DFT-LDA run on Al2InP3 [Imm2], same cell size and shape as InAl2As3 finished: calculated band gap = 1.41 eV
DFT (PBEsol) run on HfNb5 [C2/m], under uniaxial strain of -1% in the [100] direction finished: calculated band gap = 0.00 eV
M06-SX run on monoclinic NiP2, (010)-plane biaxial strain: -1.5% finished: calculated band gap = 1.20 eV [measured: unstrained NiP2 (monoclinic, C2/c): band gap 0.5 eV (polycrystal, thermal gap extrapolated to 0 K, resistivity vs temperature)]
HLE17 run on ZnSeF [C2], (001)-plane biaxial strain: +2.4% finished: calculated band gap = 2.22 eV